[LDA] Cs5LiSe3 (P-62m), at 2 GPa: atomic volume = 33.9 Å^3/atom
[PET-OMat-S (machine-learned potential)] Ti2Zr3Al (R32): stiffness matrix element C44 = 38.45 GPa
[LDA] dolomite-type BaB2SnO6 (remark: doubtful: it includes the strain energy of another functional's geometry): enthalpy of formation = -2.69 eV atom⁻¹
[HSE06] WTiO5 (I4mm, #107), pressurized to 12 GPa: computed VBM–CBM gap = 2.25 eV
[PBE] Ta2LiNaS6 (R3, #146): hole effective mass (harmonic mean over directions) = 1.019 m0
[PBE+U] NiCsP3O9 (P-6c2, #188): unit-cell parameter a = 6.880 Å, c = 10.02 Å
[rev-vdW-DF2] WHfS2Se2 (P3m1): atomic volume = 21.3 Å^3/atom
[rev-vdW-DF2] ZrHfSe3Te (P3m1, #156), biaxially strained by +1% in the (0001) plane: electronic DOS in a window of about ±0.2 eV centered on the Fermi energy = 0.192 states/eV per atom
[MACE-MPA-0 (machine-learned potential)] GaAlN2 (P3m1), P3m1 order with 17% unlike pairs: atomic volume = 11.2 Å^3/atom
[PBEsol] tungsten disulfide (WS2) (P21/c, #14), uniaxial [001] strain of -3%, laterally clamped: mean distance to the closest neighbouring atom = 2.343 Å, distance from sulfur to the closest atom in its first coordination shell = 2.313 Å
[PBE+D3(BJ)] Sn3S2Se4 (P3m1, #156), +0.75% strain applied along the [1-100] axis: hole effective mass (harmonic mean over directions) = 0.715 m0, total energy per atom referenced to zero strain = 0.399 meV atom⁻¹, σ_uniaxial (tensile > 0) = 0.713 GPa
[MACE-MPA-0 (machine-learned potential)] Cu4MgS5 (R3m, #160) (remark: without LO-TO splitting): highest phonon wavenumber at q = 0 (without LO–TO splitting) = 343 1/cm